r2SCAN+rVV10 gives the reaction Si-H + H2 → Si-H + H2 of one molecule with one Si-H bond in silicon-rich hydrogenated amorphous silicon nitride (SiN:H) with 13% H (modelled as Si52N56H16) (at one 1.48 Å bond picked for a low product, with the attacked Si bonded to 2 H and 2 N, and the leaving H to 1 Si, at the transition state) (remark: the glass is a bond-switching model; other bonds change too) a Bader charge of the attacked Si of 2.96 e, a Bader charge of the leaving H of -0.44 e, a Bader charge of the molecule's attacking H of -0.39 e and a Bader charge of the transferred H of 0.06 e.
HSE06 predicts that a Si dangling bond (backed by two O and one Si) with added F near the interface of SiO2 on Si(001) (model 2) (0.9 Å deep in a-SiO2, measured from interface 1) (remark: one site in one model; a nearby site is lower; a lower state of another sort isn't counted; the site was built around H, so may be tight; a lower structure may be missing; not checked against measurements) has a binding energy (positive if bound) relative to a free F atom (charge 0 before and after) of 6.40 eV.
r2SCAN+rVV10 gives the removal of one surface atom as GeHCl2(g) on monolayer H-terminated Ge(110) (one H per top Ge atom) after adsorbing 4.4 HCl molecules per nm² (cell area 1.36 nm²) (remark: not checked against measurements; a rebuilt layer, which a real surface needn't reach; an upper bound) a removal energy (at the easiest site found, with any ligands taken from the surface) of 2.82 eV.
PBEsol on HSE06 geometries predicts that a calcium substitutional on aluminum (Ca_Al) in wurtzite aluminum nitride (P63mc) (charge +1, spin 1, about Cs symmetry, nucleus: Al with 4 N at 1.85 to 1.91 Å, 1.91 Å from the atom with the most spin, mean of 2 alike) (remark: the isotropic part lacks core polarization) has an isotropic ²⁷Al hyperfine coupling a of -9.42 MHz and an axial ²⁷Al hyperfine coupling b (A∥ = a + 2b) of 0.21 MHz.
r2SCAN-D4//ωB97X-D3(BJ) gives the reactant-side complex (gas-phase ligand exchange, IrF6 + Ga(CH3)3 → Ir(CH3)F5 + Ga(CH3)2F) (quartet state) (remark: not checked against measurements; strong spin-orbit coupling is left out) an enthalpy at 298 K relative to the separated reactants of -118.2 kJ/mol.
LC-ωPBE-D3(BJ)/SMD//B3LYP-D4 predicts that the wet-etch step in which aqueous OH⁻ breaks the In-As bond of the InAs cluster model In(OH)2(H2O)-AsH2 (4 extra explicit water molecules, etchant 1 M, non-lowest alternative pathway, hydrolysis route) (remark: this method missed its lab check; the metal has fewer neighbors than in many solids, so may react far more easily than its film; the metal may hold too few waters; ωB97M-V's barriers on metals are below measured ones) has a Gibbs energy barrier at 25 °C (largest rise from the reactants or any minimum reached first) of 107.7 kJ/mol.
r2SCAN predicts that the O atom (of those within 4 Å) whose 1s level changes most at an O vacancy (charge 0) in amorphous multicomponent oxide with In, Ga and Zn cations in a mole ratio of 1:3:2 (remark: such values missed their lab check; a learned potential made the glass; some sites include a lasting rearrangement of the glass) has a size of the quadrupole coupling C_Q of ¹⁷O (mean over 32 sites) of 4.22 MHz, a size of the quadrupole coupling C_Q of ¹⁷O (lowest of 32 sites) of 1.58 MHz, a size of the quadrupole coupling C_Q of ¹⁷O (highest of 32 sites) of 6.15 MHz, a scatter (1σ) of the size of the quadrupole coupling C_Q of ¹⁷O (over 32 sites) of 1.30 MHz, a size of the quadrupole coupling C_Q of ¹⁷O (mean over the 10 sites where it's bonded to 2 Ga and 1 Zn) of 4.94 MHz and a size of the quadrupole coupling C_Q of ¹⁷O (mean over the 5 sites where it's bonded to 1 Ga and 3 Zn) of 3.35 MHz.
r2SCAN+rVV10 predicts that a free-standing (001) film of 8 cation layers cut from polar orthorhombic (Pca21) HfO2 (polar axis c, 1×2 cell, with 1 × (O²⁻ added on the positive face and O²⁻ taken off on the negative face) per 52 Å² cell) (remark: not checked against measurements) has a surface stress along the cell's 5.01 Å edge (positive if tensile) of 0.08 N/m, a surface stress perpendicular to the cell's 5.01 Å edge (positive if tensile) of 1.77 N/m and a magnitude of the shear surface stress along the cell's 5.01 Å edge of 0.54 N/m.
HSE06 ΔSCF on r2SCAN+rVV10 geometries gives a C atom (bonded to H, O and 2 C; C-O 1.43 Å, C-C 1.52 Å; one of 3 alike) of intact adsorbed Ti(OiPr)4 on α-Al2O3 (0001) (hydroxylated, bridging OH: 15.3 nm⁻²) (surface coverage 0.73 nm⁻²) (remark: not checked against measurements) a core-level C 1s binding-energy shift (relative to C bonded to H, O and 2 C in gaseous Ti(OiPr)4) of -0.88 eV.
HSE06 ΔSCF predicts that an O atom (bonded to 2 Si at 1.59 to 1.61 Å with an angle of 138°; 4.2 Å from the defect's centre; 3.0 Å into the amorphous SiO2 from the interface at the Si face (0001) of 4H-SiC) at interstitial H (charge +1; 1.4 Å into the amorphous SiO2 from the interface at the Si face (0001) of 4H-SiC) in a stack of nitrided SiO2 on the (0001) and (000-1) faces of 4H-SiC (remark: atoms' shifts narrowly missed their lab check; one small model of the interface) has a core-level O 1s binding-energy shift (relative to the mean line inside the amorphous SiO2 without the defect) of 0.14 eV.
RPBE//rev-vdW-DF2 gives atomic carbon overlayer on the iridium (100) surface (A = 1.19 nm²) (remark: the surface itself rearranges; a forced packing, past saturation) a mean formation energy per adsorbate (15.9 per nm², against CH4(g) and H2(g)) of 2.39 eV.
rev-vdW-DF2 gives the reaction Ir(CH2CHCH)* → Ir* + CH2CHCH* on Si-terminated IrSi(011) (axes b < a < c) precovered with 15.3 Si per nm² (1.57 nm² cell) (remark: the surface itself rearranges; the layer is metastable; the barrier may be too low, as DFT didn't follow the whole path) a Ir-C distance in the transition state (breaking bond) of 3.32 Å, a magnitude of the transition state's imaginary frequency (rigid slab) of 48 cm-1 and a net Bader charge on the adsorbate in the transition state of -2.41 e.
HSE06 predicts that the scandium–vacancy complex (Sc_Ga–V_Ga) in wurtzite gallium nitride (charge 0, spin 3/2, about Cs symmetry, nucleus: N with 3 Ga at 1.94 to 1.95 Å, 3.61 Å from the atom with the most spin) has a net p spin on the atom (in its PAW sphere) of 0.523 electrons.
r2SCAN gives a free-standing 0.45 nm diameter [100] nanowire of ZrN (zirconium nitride) (Fm-3m) (6-atom Zr3N3 repeat unit) (remark: this method missed its lab check on elements' work functions; magnetic here, unlike the bulk, perhaps spuriously) a work function of 2.62 eV.
r2SCAN on HSE06 geometries gives Al on Y's site next to Ca on Y's site in cubic Y2O3 (Ia-3) (charge 0, spin 1/2, on the Y site with 6 O at a mean 2.28 Å and the Y site with 6 O at a mean 2.28 Å, about C1 symmetry, nucleus: Al with 4 O at 1.83 to 1.88 Å, part of the defect, 2.86 Å from the atom with the most spin) (remark: a lower, rearranged state exists) a quadrupole coupling eQVzz/h of ²⁷Al of -3.98 MHz and a net spin on the atom (in its Voronoi cell) of -0.006 electrons.
r2SCAN+rVV10 on rescaled r2SCAN geometries predicts that Br trapped at a vacancy of Rh in RhSi (Pnma) (Br next to 6 Si and 1 Rh, including the vacancy's formation, Br taken from HBr with release of H2, removed Rh referred to the pure element) (remark: not checked against measurements) has a solution energy (without zero-point energy) of 5.56 eV and a solution energy (with zero-point energy from r2SCAN) of 5.57 eV.
RPBE//rev-vdW-DF2 predicts that the reaction Zr(N(CH3)2)3Cp(g) + 9/2 SiH2Cl2(g) → ZrSi2(s) + 3 CH3NCH2(g) + 5/2 SiCl2(g) + 5/2 C2H4(g) + 3/2 H2(g) + 4 HCl(g) (remark: this method missed its lab check, putting depositions too far uphill) has an electronic reaction energy of 8.91 eV, a reaction free energy with each gas at 1 bar (200 °C) of 2.91 eV, a reaction free energy with each gas at 1 bar (300 °C) of 1.75 eV and a reaction free energy with each gas at 1 bar (400 °C) of 0.60 eV.
PBEsol ΔSCF on r2SCAN+rVV10 geometries gives a C atom (in C8H26N4Sn; bonded to 3 H and N; one of 8 alike) of reacted Sn(NMe2)4 (turned into C8H26N4Sn (with H2 from the slab, on Ge)) on Si0.5Ge0.5(100) passivated with OH on the Si end and H on the Ge end of every dimer, switching sides from one dimer to the next in the row (surface coverage 0.82 nm⁻²) (remark: its lab check passed, but had no case like this; one random arrangement of the alloy; other products may be lower) a core-level C 1s binding energy (from the vacuum level of the adsorbate-free surface, calibrated to one measured line) of 290.00 eV.
r2SCAN+rVV10 predicts that a surface Ta atom (bonded to 10 Ta, and to 2 C and Mo of the adsorbate; 0.1 Å above the adsorbate-free surface's top heavy atom) beside the adsorbed product of the step Mo(CO)6 → Mo(CO)5* + CO* on uncovered (110) face of tantalum (surface coverage 0.81 nm⁻²) (remark: the product may have lower forms) has a shortest bond length Ta-Ta of 2.83 Å, a longest bond length Ta-Ta of 3.64 Å, a shortest bond length Ta-C (to the adsorbate) of 2.09 Å, a longest bond length Ta-C (to the adsorbate) of 2.45 Å and a bond length Ta-Mo (to the adsorbate) of 2.83 Å.
r2SCAN + T-matrix and Boltzmann transport gives a tantalum substitutional on carbon (Ta_C) in 4H-silicon carbide (4H structure, Ta displaced from the quasi-cubic C site on relaxation, defect charge +2, 1 unpaired spin, no electron-phonon scattering, defect density 1e20 cm^-3, orientationally averaged) (remark: this method missed its lab check on dopants that give free carriers; the defect's scattering is probably a little low; leaves out scattering by the defect's spin or reorientation) a lattice thermal conductivity at 300 K (with only the defect's force-constant change) of 182 W/(m K).
optB88-vdW on rev-vdW-DF2 geometries gives an ordered monolayer of the carboxylic acid C12H25NO2 (R-COOH → RCOO* + ½ H2, R = 11-aminoundecyl) on bare W(110) (4.72 molecules per nm², 1 per cell) (remark: not checked against measurements; noisy by about 0.05 eV) a work function of the uncoated surface of 5.07 eV.
r2SCAN ΔSCF on HSE06 geometries gives an N atom (bonded to 3 Si at 1.79 to 1.82 Å; 2.3 Å from the defect's centre; 4.8 Å into the amorphous Si3N4 from the interface at the Ga face (0001) of GaN) at an N vacancy (charge +1; 3.7 Å into the amorphous Si3N4 from the interface at the Ga face (0001) of GaN) in a stack of Si3N4/GaN (polar faces) (remark: atoms' shifts narrowly missed their lab check; one small model of the interface; includes a wider rearrangement of the stack; a lower structure may be missing; includes this model's interface dipole) a core-level N 1s binding-energy shift (relative to the mean line inside the GaN without the defect) of 0.71 eV.
r2SCAN+rVV10 predicts that a C atom (bonded to 3 H and C; one of 4 alike) of intact adsorbed Hf(NEtMe)4 on surface-hydroxylated m-ZrO2(-111) (4.5 OH_br/nm²) (surface coverage 0.75 nm⁻²) (remark: at best metastable, as a reacted form is lower; a bond of the surface opens) has a bond length C-H of 1.09 Å, a bond length C-C of 1.53 Å and a height above the adsorbate-free surface's top heavy atom of 5.3 Å.
RPBE//r2SCAN+rVV10 gives the reaction In* + NMe3(g) → In(NMe3)* at a top In atom (originally bonded to 3 O and 3 F) on fluorinated bixbyite In2O3(111) with 3.4 F/nm² (cell area 1.78 nm²) (remark: not checked against measurements; a state may be metastable) a reaction energy of the ligand's uptake of 0.43 eV.